We ran derived from HSE06, and from the study of self-trapping (r2SCAN, with the carrier's self-interaction removed), with any spin-orbit correction on ZnSeO4 (I-4) and found that its calculated band gap, with any spin-orbit shift, less the depth of the self-trapped hole's level is 3.21 eV.
When K12(AsO5)(AsO4)3 (P1) is calculated with derived from HSE06, and from the study of self-trapping (r2SCAN+rVV10, with the carrier's self-interaction removed), with any spin-orbit correction, the calculated band gap, with any spin-orbit shift, less the depth of the self-trapped hole's level is 2.13 eV.
We ran derived from HSE06, and from the study of self-trapping (r2SCAN+rVV10, with the carrier's self-interaction removed), with any spin-orbit correction on LiMgZn12AlGeF32 (P1) and found that its calculated band gap, with any spin-orbit shift, less the depth of the self-trapped hole's level is 1.49 eV.
We ran derived from HSE06, and from the study of self-trapping (r2SCAN, with the carrier's self-interaction removed), with any spin-orbit correction on CuAl(PO4)F (P-1) and found that its calculated band gap, with any spin-orbit shift, less the depth of the self-trapped hole's level is 2.90 eV.
When Ba3Ta2O8 (R-3m) is calculated with derived from HSE06, and from the study of self-trapping (r2SCAN, with the carrier's self-interaction removed), with any spin-orbit correction, the calculated band gap, with any spin-orbit shift, less the depth of the self-trapped hole's level is 3.07 eV.
We ran derived from HSE06, and from the study of self-trapping (r2SCAN, with the carrier's self-interaction removed), with any spin-orbit correction on Na8Al6HSi6O26F (P1) and found that its calculated band gap, with any spin-orbit shift, less the depth of the self-trapped hole's level is 1.48 eV.
We ran derived from HSE06, and from the study of self-trapping (r2SCAN, with the carrier's self-interaction removed), with any spin-orbit correction on KNaSn2O2F6 (Pnma) and found that its calculated band gap, with any spin-orbit shift, less the depth of the self-trapped hole's level is 1.76 eV.
We ran derived from HSE06, and from the study of self-trapping (r2SCAN, with the carrier's self-interaction removed), with any spin-orbit correction on Na4Al3HSi3O14 (Cc) and found that its calculated band gap, with any spin-orbit shift, less the depth of the self-trapped hole's level is 1.40 eV.
We ran derived from HSE06, and from the study of self-trapping (r2SCAN, with the carrier's self-interaction removed), with any spin-orbit correction on Zn3Mo2O9 (P2_1/m) and found that its calculated band gap, with any spin-orbit shift, less the depth of the self-trapped hole's level is 3.57 eV.
We ran derived from HSE06, and from the study of self-trapping (r2SCAN, with the carrier's self-interaction removed), with any spin-orbit correction on Na6LiAl3Ge2O12 (Pc) and found that its calculated band gap, with any spin-orbit shift, less the depth of the self-trapped hole's level is 2.21 eV.
When CdF2 (P4_2/mnm) is calculated with derived from HSE06, and from the study of self-trapping (r2SCAN, with the carrier's self-interaction removed), with any spin-orbit correction, the calculated band gap, with any spin-orbit shift, less the depth of the self-trapped hole's level is 3.15 eV.
When Cs4HfSeS3 (P-43n) is calculated with derived from HSE06, and from the study of self-trapping (r2SCAN+rVV10, with the carrier's self-interaction removed), with any spin-orbit correction, the calculated band gap, with any spin-orbit shift, less the depth of the self-trapped hole's level is 2.99 eV.
When BaLa2O4 (Pnma) is calculated with derived from HSE06, and from the study of self-trapping (r2SCAN, with the carrier's self-interaction removed), with any spin-orbit correction, the calculated band gap, with any spin-orbit shift, less the depth of the self-trapped hole's level is 3.33 eV.
We ran derived from HSE06, and from the study of self-trapping (r2SCAN+rVV10, with the carrier's self-interaction removed), with any spin-orbit correction on Mg4Zn4P12ON24 (P-43m) and found that its calculated band gap, with any spin-orbit shift, less the depth of the self-trapped hole's level is 1.64 eV.
When C4H4O4N4 (Pna2_1) is calculated with derived from HSE06, and from the study of self-trapping (r2SCAN+rVV10, with the carrier's self-interaction removed), with any spin-orbit correction, the calculated band gap, with any spin-orbit shift, less the depth of the self-trapped hole's level is 2.73 eV.
We ran derived from HSE06, and from the study of self-trapping (r2SCAN+rVV10, with the carrier's self-interaction removed), with any spin-orbit correction on Na3ScCl6 (P6_3/mcm) and found that its calculated band gap, with any spin-orbit shift, less the depth of the self-trapped hole's level is 2.14 eV.
When CsGa4O(OH)3F8 (P1) is calculated with derived from HSE06, and from the study of self-trapping (r2SCAN, with the carrier's self-interaction removed), with any spin-orbit correction, the calculated band gap, with any spin-orbit shift, less the depth of the self-trapped hole's level is 1.77 eV.
We ran derived from HSE06, and from the study of self-trapping (r2SCAN+rVV10, with the carrier's self-interaction removed), with any spin-orbit correction on K12Mg11AlTe12SCl11 (P1) and found that its calculated band gap, with any spin-orbit shift, less the depth of the self-trapped hole's level is 2.25 eV.
We ran derived from HSE06, and from the study of self-trapping (r2SCAN+rVV10, with the carrier's self-interaction removed), with any spin-orbit correction on Rb15Ga(BF4)Br12Cl3 (R3m) and found that its calculated band gap, with any spin-orbit shift, less the depth of the self-trapped hole's level is 1.82 eV.
When InAlCl4 (P21/c) is calculated with derived from HSE06, and from the study of self-trapping (r2SCAN, with the carrier's self-interaction removed), with any spin-orbit correction, the calculated band gap, with any spin-orbit shift, less the depth of the self-trapped hole's level is 2.08 eV.
When Dy10TiSi9O34 (Cm) is calculated with derived from HSE06, and from the study of self-trapping (r2SCAN, with the carrier's self-interaction removed), with any spin-orbit correction (remark: 4f levels left out), the calculated band gap, with any spin-orbit shift, less the depth of the self-trapped hole's level is 1.87 eV.
We ran derived from HSE06, and from the study of self-trapping (r2SCAN, with the carrier's self-interaction removed), with any spin-orbit correction on Mg4HfSn4GeF30 (P-1) and found that its calculated band gap, with any spin-orbit shift, less the depth of the self-trapped hole's level is 1.20 eV.
When LaTa3O9 (Pmma) is calculated with derived from HSE06, and from the study of self-trapping (r2SCAN, with the carrier's self-interaction removed), with any spin-orbit correction, the calculated band gap, with any spin-orbit shift, less the depth of the self-trapped hole's level is 1.75 eV.
We ran derived from HSE06, and from the study of self-trapping (r2SCAN+rVV10, with the carrier's self-interaction removed), with any spin-orbit correction on K19BaO(CN2)8F3 (C2) and found that its calculated band gap, with any spin-orbit shift, less the depth of the self-trapped hole's level is 2.45 eV.